{"compound": "orthorhombic Nb5Zr", "space_group": "#65", "method": "DFT (r2SCAN)", "reflectance (450 nm) [%]": 54, "reflectance (550 nm) [%]": 53, "reflectance (633 nm) [%]": 58, "reflectance (650 nm) [%]": 59}
{"compound": "orthorhombic MnCaSrS3", "space_group": "#62", "method": "DFT (r2SCAN)", "mean electron mass [m_e]": 0.75}
{"compound": "monoclinic C2H3CuN4S", "space_group": "#14", "method": "r2SCAN+rVV10", "elastic constant (C46) [GPa]": 6.1}
{"compound": "monoclinic MnCuKTe3", "space_group": "#11", "method": "r2SCAN+rVV10", "states at the Fermi level [per eV per atom]": 0.47}
{"compound": "trigonal Zn2Pd2CaBa", "space_group": "#164", "method": "DFT (r2SCAN)", "unscreened plasma energy of free electrons [eV]": 4.19, "least unscreened plasma energy over polarisations [eV]": 1.94, "lowest plasmon [eV]": 6.65, "plasmonic quality −ε1/ε2 at 633 nm": 0.51, "sunlight absorbed by an opaque piece [%]": 39, "daylight through a 10 nm film [%]": 36}
{"compound": "monoclinic IrTi4Hf", "space_group": "#12", "method": "DFT (r2SCAN)", "states at the Fermi level [per eV per atom]": 0.81}
{"compound": "jarosite (KFe3S2O14H6)", "method": "r2SCAN+U", "mean spins with what they induce (Fe) [μB]": 5}
{"compound": "monoclinic NbLi2O2N", "space_group": "#15", "method": "r2SCAN shifted to the HSE06 gap", "refractive index at 589 nm (at 33° from c)": 2.32, "refractive index at 589 nm (along b)": 2.55, "refractive index at 589 nm (at 55° from a)": 3.43}